DFT results

With r²SCAN, we obtain for CaMgPb (Pnma) (r2SCAN structure, axes b < a < c) (remark: its Fermi surface is small, so slight doping could change this greatly) an a-axis ρ₀λ figure of merit in the constant-mean-free-path approximation of 629 ×10⁻¹⁶ Ω m², a product of bulk resistivity and electron mean free path for current along b, with constant mean free path of 912 ×10⁻¹⁶ Ω m², a c-axis ρ₀λ figure of merit in the constant-mean-free-path approximation of 617 ×10⁻¹⁶ Ω m² and a resistivity times electron mean free path (same λ for all states, from the directional mean of the conductivity) of 697 ×10⁻¹⁶ Ω m².
With LAK, we obtain for L12 Cu₃Au (Pm3̄m) (r²SCAN geometry) a ρλ at constant λ of 8.94 ×10⁻¹⁶ Ω m².
Calculations on tetragonal MgHg₂ intermetallic (I4/mmm) (r²SCAN geometry) with r2SCAN + SOC yield an a-axis ρ₀λ figure of merit in the constant-mean-free-path approximation of 12.4 ×10⁻¹⁶ Ω m², a c-axis ρ₀λ figure of merit in the constant-mean-free-path approximation of 19.9 ×10⁻¹⁶ Ω m² and a resistivity times electron mean free path (same λ for all states, from the directional mean of the conductivity) of 14.2 ×10⁻¹⁶ Ω m².
Calculations on LaAuSb (P63/mmc) (r2SCAN structure) with r2SCAN + SOC (remark: without dispersion, so weakly bound layers or chains may lie too far apart; its Fermi surface is small, so slight doping could change this greatly) yield an a-axis ρ₀λ figure of merit in the constant-mean-free-path approximation of 345 ×10⁻¹⁶ Ω m², a c-axis ρ₀λ figure of merit in the constant-mean-free-path approximation of 717 ×10⁻¹⁶ Ω m² and a resistivity times electron mean free path (same λ for all states, from the directional mean of the conductivity) of 418 ×10⁻¹⁶ Ω m².
Calculations on orthorhombic Ca₂Cu intermetallic (Pnma) (after r2SCAN structural relaxation, unit cell with b < a < c) with HSE (remark: without dispersion, so weakly bound layers or chains may lie too far apart) yield an a-axis ρ₀λ figure of merit in the constant-mean-free-path approximation of 19.8 ×10⁻¹⁶ Ω m², a product of bulk resistivity and electron mean free path for current along b, with constant mean free path of 16.2 ×10⁻¹⁶ Ω m², a c-axis ρ₀λ figure of merit in the constant-mean-free-path approximation of 19.3 ×10⁻¹⁶ Ω m² and a resistivity times electron mean free path (same λ for all states, from the directional mean of the conductivity) of 18.3 ×10⁻¹⁶ Ω m².
Calculations on monoclinic Pb₂P₃O₁₀ (Cm) (r2SCAN-relaxed structure, c < a < b) with GGA-PBEsol yield a resistivity times electron mean free path (same λ for all states, from the directional mean of the conductivity) of 42.2 ×10⁻¹⁶ Ω m².
Calculations on cubic yttrium lead carbide (Y₃PbC) (Pm3̄m) (r²SCAN geometry) with r2SCAN + SOC yield a ρλ at constant λ of 21.8 ×10⁻¹⁶ Ω m².
Calculations on B33 ZrNi (Cmcm) (after r2SCAN structural relaxation, unit cell with a < c < b) with LAK (remark: the lattice has imaginary phonons at 295 K in one or more functionals) yield an a-axis ρ₀λ figure of merit in the constant-mean-free-path approximation of 12.0 ×10⁻¹⁶ Ω m², a product of bulk resistivity and electron mean free path for current along b, with constant mean free path of 18.6 ×10⁻¹⁶ Ω m², a c-axis ρ₀λ figure of merit in the constant-mean-free-path approximation of 20.2 ×10⁻¹⁶ Ω m² and a resistivity times electron mean free path (same λ for all states, from the directional mean of the conductivity) of 16.1 ×10⁻¹⁶ Ω m².
With LAK, we obtain for monoclinic zirconium arsenide (Zr₇As₄) (C2/m) (r²SCAN geometry, b < c < a setting) a resistivity times electron mean free path (same λ for all states, from the directional mean of the conductivity) of 29.1 ×10⁻¹⁶ Ω m².
With GGA-PBEsol, we obtain for ε-ZrH₂ (I4/mmm) (r²SCAN geometry) an a-axis ρ₀λ figure of merit in the constant-mean-free-path approximation of 19.7 ×10⁻¹⁶ Ω m², a c-axis ρ₀λ figure of merit in the constant-mean-free-path approximation of 17.6 ×10⁻¹⁶ Ω m² and a resistivity times electron mean free path (same λ for all states, from the directional mean of the conductivity) of 18.9 ×10⁻¹⁶ Ω m².
With HSE, we obtain for tetragonal niobium copper silicide (Nb₅Cu₄Si₄) (I4/m) (r²SCAN geometry) an a-axis ρ₀λ figure of merit in the constant-mean-free-path approximation of 32.6 ×10⁻¹⁶ Ω m², a c-axis ρ₀λ figure of merit in the constant-mean-free-path approximation of 23.5 ×10⁻¹⁶ Ω m² and a resistivity times electron mean free path (same λ for all states, from the directional mean of the conductivity) of 28.8 ×10⁻¹⁶ Ω m².
Calculations on tetragonal barium rhodium germanide (Ba₃Rh₄Ge₁₆) (I4/mmm) (r²SCAN geometry) with r2SCAN + SOC yield an a-axis ρ₀λ figure of merit in the constant-mean-free-path approximation of 19.9 ×10⁻¹⁶ Ω m², a c-axis ρ₀λ figure of merit in the constant-mean-free-path approximation of 36.6 ×10⁻¹⁶ Ω m² and a resistivity times electron mean free path (same λ for all states, from the directional mean of the conductivity) of 23.5 ×10⁻¹⁶ Ω m².
With GGA-PBEsol, we obtain for orthorhombic nickel palladium telluride (NiPdTe) (Pnma) (r²SCAN geometry, b < c < a setting) an a-axis ρ₀λ figure of merit in the constant-mean-free-path approximation of 22.6 ×10⁻¹⁶ Ω m², a product of bulk resistivity and electron mean free path for current along b, with constant mean free path of 12.3 ×10⁻¹⁶ Ω m², a c-axis ρ₀λ figure of merit in the constant-mean-free-path approximation of 17.8 ×10⁻¹⁶ Ω m² and a resistivity times electron mean free path (same λ for all states, from the directional mean of the conductivity) of 16.5 ×10⁻¹⁶ Ω m².
Calculations on orthorhombic Rb₅Cd₂Tl₁₁ intermetallic (Amm2) (after r2SCAN structural relaxation, unit cell with a < c < b) with LAK yield an a-axis ρ₀λ figure of merit in the constant-mean-free-path approximation of 23.8 ×10⁻¹⁶ Ω m², a product of bulk resistivity and electron mean free path for current along b, with constant mean free path of 234 ×10⁻¹⁶ Ω m², a c-axis ρ₀λ figure of merit in the constant-mean-free-path approximation of 465 ×10⁻¹⁶ Ω m² and a resistivity times electron mean free path (same λ for all states, from the directional mean of the conductivity) of 62.0 ×10⁻¹⁶ Ω m².
Calculations on orthorhombic Zr₂Ga₃ intermetallic (Fdd2) (r2SCAN-relaxed structure, c < a < b) with r2SCAN + SOC yield an a-axis ρ₀λ figure of merit in the constant-mean-free-path approximation of 22.9 ×10⁻¹⁶ Ω m², a product of bulk resistivity and electron mean free path for current along b, with constant mean free path of 26.8 ×10⁻¹⁶ Ω m², a c-axis ρ₀λ figure of merit in the constant-mean-free-path approximation of 13.7 ×10⁻¹⁶ Ω m² and a resistivity times electron mean free path (same λ for all states, from the directional mean of the conductivity) of 19.5 ×10⁻¹⁶ Ω m².
Calculations on ZrIr (Cmcm) (r2SCAN structure, axes a < c < b) with GGA-PBEsol yield an a-axis ρ₀λ figure of merit in the constant-mean-free-path approximation of 9.72 ×10⁻¹⁶ Ω m², a product of bulk resistivity and electron mean free path for current along b, with constant mean free path of 42.8 ×10⁻¹⁶ Ω m², a c-axis ρ₀λ figure of merit in the constant-mean-free-path approximation of 20.1 ×10⁻¹⁶ Ω m² and a resistivity times electron mean free path (same λ for all states, from the directional mean of the conductivity) of 17.0 ×10⁻¹⁶ Ω m².
Calculations on tetragonal hafnium iridium boride (Hf₃Ir₅B₂) (P4/mbm) (r²SCAN geometry) with HSE yield an a-axis ρ₀λ figure of merit in the constant-mean-free-path approximation of 518 ×10⁻¹⁶ Ω m², a c-axis ρ₀λ figure of merit in the constant-mean-free-path approximation of 5.56 ×10⁻¹⁶ Ω m² and a resistivity times electron mean free path (same λ for all states, from the directional mean of the conductivity) of 16.3 ×10⁻¹⁶ Ω m².
With HSE, we obtain for hexagonal YPdAl (P-62m) (r2SCAN structure) an a-axis ρ₀λ figure of merit in the constant-mean-free-path approximation of 18.4 ×10⁻¹⁶ Ω m², a c-axis ρ₀λ figure of merit in the constant-mean-free-path approximation of 8.08 ×10⁻¹⁶ Ω m² and a resistivity times electron mean free path (same λ for all states, from the directional mean of the conductivity) of 12.9 ×10⁻¹⁶ Ω m².
Calculations on tetragonal platinum mercury phosphide (Pt₅HgP) (P4/mmm) (r²SCAN geometry) with LAK yield an a-axis ρ₀λ figure of merit in the constant-mean-free-path approximation of 15.2 ×10⁻¹⁶ Ω m², a c-axis ρ₀λ figure of merit in the constant-mean-free-path approximation of 17.8 ×10⁻¹⁶ Ω m² and a resistivity times electron mean free path (same λ for all states, from the directional mean of the conductivity) of 16.0 ×10⁻¹⁶ Ω m².
With TASK, we obtain for CrB-type VB (Cmcm) (remark: not checked against measurements) an a-axis ρ₀λ figure of merit in the constant-mean-free-path approximation of 18.1 ×10⁻¹⁶ Ω m², a product of bulk resistivity and electron mean free path for current along b, with constant mean free path of 12.0 ×10⁻¹⁶ Ω m², a c-axis ρ₀λ figure of merit in the constant-mean-free-path approximation of 11.8 ×10⁻¹⁶ Ω m² and a directionally averaged resistivity–mean free path product, constant-λ approximation of 13.5 ×10⁻¹⁶ Ω m².
Calculations on AuCu3-type YTl₃ (r²SCAN geometry) with r2SCAN + SOC yield a ρλ at constant λ of 13.1 ×10⁻¹⁶ Ω m².
Calculations on cubic Sr₄Bi₃ intermetallic (I4̄3d) (r²SCAN geometry) with GGA-PBEsol (remark: without dispersion, so weakly bound layers or chains may lie too far apart) yield a ρλ at constant λ of 40.9 ×10⁻¹⁶ Ω m².
With GGA-PBEsol, we obtain for LuGe2 (Cmcm) (r2SCAN structure, axes c < a < b) an a-axis ρ₀λ figure of merit in the constant-mean-free-path approximation of 12.2 ×10⁻¹⁶ Ω m², a product of bulk resistivity and electron mean free path for current along b, with constant mean free path of 22.6 ×10⁻¹⁶ Ω m², a c-axis ρ₀λ figure of merit in the constant-mean-free-path approximation of 9.47 ×10⁻¹⁶ Ω m² and a resistivity times electron mean free path (same λ for all states, from the directional mean of the conductivity) of 12.9 ×10⁻¹⁶ Ω m².
With r2SCAN + SOC, we obtain for ZrCoP (Pnma) (r2SCAN structure, axes b < a < c) an a-axis ρ₀λ figure of merit in the constant-mean-free-path approximation of 181 ×10⁻¹⁶ Ω m², a product of bulk resistivity and electron mean free path for current along b, with constant mean free path of 93.2 ×10⁻¹⁶ Ω m², a c-axis ρ₀λ figure of merit in the constant-mean-free-path approximation of 133 ×10⁻¹⁶ Ω m² and a resistivity times electron mean free path (same λ for all states, from the directional mean of the conductivity) of 126 ×10⁻¹⁶ Ω m².
Calculations on tetragonal PtPb₄ intermetallic (P4/nbm) (r²SCAN geometry) with LAK yield an a-axis ρ₀λ figure of merit in the constant-mean-free-path approximation of 16.8 ×10⁻¹⁶ Ω m², a c-axis ρ₀λ figure of merit in the constant-mean-free-path approximation of 16.7 ×10⁻¹⁶ Ω m² and a resistivity times electron mean free path (same λ for all states, from the directional mean of the conductivity) of 16.8 ×10⁻¹⁶ Ω m².
Calculations on orthorhombic magnesium aluminum silicide (MgAlSi) (Pnma) (after r2SCAN structural relaxation, unit cell with b < a < c) with HSE yield an a-axis ρ₀λ figure of merit in the constant-mean-free-path approximation of 38.1 ×10⁻¹⁶ Ω m², a product of bulk resistivity and electron mean free path for current along b, with constant mean free path of 10.2 ×10⁻¹⁶ Ω m², a c-axis ρ₀λ figure of merit in the constant-mean-free-path approximation of 12.9 ×10⁻¹⁶ Ω m² and a resistivity times electron mean free path (same λ for all states, from the directional mean of the conductivity) of 14.8 ×10⁻¹⁶ Ω m².
Calculations on hexagonal close-packed Os with RPBE (remark: not checked against measurements) yield an a-axis ρ₀λ figure of merit in the constant-mean-free-path approximation of 6.60 ×10⁻¹⁶ Ω m², a c-axis ρ₀λ figure of merit in the constant-mean-free-path approximation of 4.43 ×10⁻¹⁶ Ω m² and a directionally averaged resistivity–mean free path product, constant-λ approximation of 5.67 ×10⁻¹⁶ Ω m².
Calculations on orthorhombic TaSn₂ intermetallic (Fddd) (relaxed using the r2SCAN functional, a the shortest axis and c the longest) with LAK yield an a-axis ρ₀λ figure of merit in the constant-mean-free-path approximation of 19.2 ×10⁻¹⁶ Ω m², a product of bulk resistivity and electron mean free path for current along b, with constant mean free path of 15.3 ×10⁻¹⁶ Ω m², a c-axis ρ₀λ figure of merit in the constant-mean-free-path approximation of 23.8 ×10⁻¹⁶ Ω m² and a resistivity times electron mean free path (same λ for all states, from the directional mean of the conductivity) of 18.8 ×10⁻¹⁶ Ω m².
With HSE, we obtain for CsCl-type NiBe (r²SCAN geometry) (remark: the lattice has imaginary phonons at 295 K in one or more functionals) a ρλ at constant λ of 9.00 ×10⁻¹⁶ Ω m².
With LAK, we obtain for hexagonal HfIrSn intermetallic (P6̄2m) (r²SCAN geometry) an a-axis ρ₀λ figure of merit in the constant-mean-free-path approximation of 292 ×10⁻¹⁶ Ω m², a c-axis ρ₀λ figure of merit in the constant-mean-free-path approximation of 13.0 ×10⁻¹⁶ Ω m² and a resistivity times electron mean free path (same λ for all states, from the directional mean of the conductivity) of 35.7 ×10⁻¹⁶ Ω m².
Calculations on orthorhombic sodium palladium hydride (NaPd₃H₂) (Cmmm) (r2SCAN-relaxed structure, c < a < b) with r2SCAN + SOC yield an a-axis ρ₀λ figure of merit in the constant-mean-free-path approximation of 24.5 ×10⁻¹⁶ Ω m², a product of bulk resistivity and electron mean free path for current along b, with constant mean free path of 18.6 ×10⁻¹⁶ Ω m², a c-axis ρ₀λ figure of merit in the constant-mean-free-path approximation of 10.4 ×10⁻¹⁶ Ω m² and a resistivity times electron mean free path (same λ for all states, from the directional mean of the conductivity) of 15.7 ×10⁻¹⁶ Ω m².
Calculations on MgNiGe (Pnma) (r2SCAN structure, axes b < a < c) with LAK yield an a-axis ρ₀λ figure of merit in the constant-mean-free-path approximation of 21.3 ×10⁻¹⁶ Ω m², a product of bulk resistivity and electron mean free path for current along b, with constant mean free path of 10.1 ×10⁻¹⁶ Ω m², a c-axis ρ₀λ figure of merit in the constant-mean-free-path approximation of 15.5 ×10⁻¹⁶ Ω m² and a resistivity times electron mean free path (same λ for all states, from the directional mean of the conductivity) of 14.3 ×10⁻¹⁶ Ω m².